DFT results

[r2SCAN] ZrC in No. 225, fluorine in an interstitial position (F_i), most stable site, F takes a site of C and pushes that atom out, F next to 6 Zr and 1 C, host C displaced off the lattice sites: vibrational energy ħω of F in the fixed host (lowest of three modes) = 32 meV, vibrational energy ħω of F in the fixed host (middle of three modes) = 33 meV, vibrational energy ħω of F in the fixed host (highest of three modes) = 41 meV
[r2SCAN] Nb4N3 in No. 139, V_N–F complex, the lowest of the inequivalent N sites, F next to 6 Nb: vibrational energy ħω of F in the fixed host (lowest of three modes) = 29 meV, vibrational energy ħω of F in the fixed host (middle of three modes) = 29 meV, vibrational energy ħω of F in the fixed host (highest of three modes) = 38 meV
[r2SCAN] MoN in No. 62, V_Mo–F complex, F next to 2 Mo and 3 N, host N displaced off the lattice sites: vibrational energy ħω of F in the fixed host (lowest of three modes) = 48 meV, vibrational energy ħω of F in the fixed host (middle of three modes) = 50 meV, vibrational energy ħω of F in the fixed host (highest of three modes) = 50 meV